DFT results

According to GGA-PBEsol, In₂CS (I4̄2d) (remark: doubtful) has a mean electronic relative permittivity of 9.297 and a long-wavelength refractive index (mean over directions) of 3.049.
At the GGA-PBEsol level, TiNb₂Rh₃ (P4/mmm) shows a formation energy of -0.5 eV per atom.
At the HSE level, Ti₃Pd₅ (P4/mmm) shows a volume of 15 Å³ per atom.
At the GGA-PBEsol level, fcc Pt (+2.25% (111) biaxial strain) shows a density of states within about 0.2 eV of the Fermi level of 1.729 states/eV per atom, a mean Fermi velocity of 4.318 10⁵ m/s, a Drude plasma energy (mean over directions) of 8.862 eV, a Drude plasma energy (in the basal plane) of 8.517 eV, a Drude plasma energy (along c) of 9.516 eV and a resistivity times mean free path, ρλ (mean over directions) of 3.620 10⁻¹⁶ Ω m². In experiments on unstrained Pt (Fm-3m), the plasma energy is 6.6 eV (300 K, infrared Drude fit).
At the optPBE-vdW level, Zn₆S₅Te (Cm) (uniaxial strain ε = -1% along [010]) shows a theoretical smallest direct gap of 0.718 eV.
According to PET-OMat-S (machine-learned potential), VCu2Al (Fm-3m) has a lowest optical phonon at the zone centre (negative if imaginary) of 149.2 cm⁻¹.
At the HSE level, MgY₃N (Pm3̄m) shows a lowest optical phonon at the zone centre (negative if imaginary) of 115.0 cm⁻¹.
At the HSE level, PtRuCuAl (P4₂/mmc) (remark: doubtful; without LO-TO splitting) shows a highest zone-center phonon of 370 cm⁻¹.